Computed values

compound, case, theory, remark, activation energy from the adsorbed state [eV], ΔE‡ measured from the separated reactants [eV], "effective activation energy E_a,eff (largest rise from any state to any subsequent state, desorption included) [eV]"
α-cristobalite SiO2(101) with 4.9 single silanols per nm², "etch step (*O)HfF3 + HCl(g) → *OH + HfClF3(g) (HCl breaking the last Hf-O back bond; once the site has reacted with 2 HF; Hf in place of the reacting Si atom; the site also has a dative bond to *OH), 1.63 nm² cell", r²SCAN+rVV10, this method missed its lab check on barriers; a higher saddle may lie on the way; the products lie above the transition state; the reference surface relaxed to a lower form; the saddle covers only a later part of the step, 0.54, 0.15, 1.60